{"compound": "a-InGaZnO (In:Ga:Zn = 1:1:4)", "system": "O atom (of a hydroxyl; neighbours Zn at 1.99 Å (which has 4 O), In at 2.17 Å (6 O), Ga at 2.27 Å (5 O); H at 0.982 Å; 0.98 Å from the defect) at interstitial H (charge +1; as a hydroxyl; nearest metals Zn at 2.3 Å, Ga at 2.6 Å, Ga at 2.7 Å, In at 2.9 Å and Zn at 2.9 Å), 1 eV broadening applied, energy calibrant: measured ZnO peak", "method": "r2SCAN with half a core hole", "remark": "such values missed their lab check; a learned potential made the glass", "onset energy of the oxygen K-edge NEXAFS spectrum at the 0.25 Mb level [eV]": 533.72, "center of mass of the O K-edge XAS spectrum between 528 and 548 eV [eV]": 540.13, "1st peak energy in O K-XANES (of 2 peaks) [eV]": 536.0, "O K-edge NEXAFS peak energy (2nd peak out of 2) [eV]": 540.5}